First-principles data

Calculations on Y-doped polar orthorhombic Hf0.5Zr0.5O2 (Pca2₁) with Y on 12.5% of cation sites and charge-compensating vacancies on 3.12% of O sites ((001)-oriented film, ε = +2% (biaxial), one Hf14Zr14Y4O62 special quasirandom structure, monodomain, x1 along the long cell axis, x3 along P referenced to fluorite) with r2SCAN+rVV10 yield a clamped-ion piezoelectric constant e33 of 0.47 C/m², an internal-strain part of the piezoelectric constant e33 of -2.05 C/m² and a clamped-ion elastic constant C33 of 399 GPa.

Calculations on a free-standing h-BN monolayer with one B vacancy and one Ne atom on its surface (in the physisorbed state) with r2SCAN+rVV10 yield a theoretical gap between the filled and empty levels at Γ (in a periodic sheet of 71 atoms) of 1.28 eV.

With HSE06 on r2SCAN geometries, we obtain for Si:As (Fd-3m, [As] = 7.7×10²⁰ cm⁻³, 1.56% of Si sites) (neutral dopants in a periodic supercell, undoped r2SCAN lattice parameters, without SOC) (remark: not checked against measurements) a Fermi level above the conduction band edge (undoped host with as many electrons in rigid bands) of 0.243 eV and a density of states at the Fermi level (undoped host with as many electrons in rigid bands) of 5.8e+21 per eV per cm³.

With HSE, we obtain for Bi on Si's site in beta-MoSi2 (space group P6222) (with the pure elements as reservoirs) (remark: an unsure finite-size correction; not checked against measurements) a formation energy with Fermi level in mid gap of 4.70 eV, a most stable charge with Fermi level in mid gap of 1 e, a formation energy with Fermi level at valence band top (charge +1) of 4.43 eV and a formation energy with Fermi level at valence band top (charge 0) of 4.93 eV.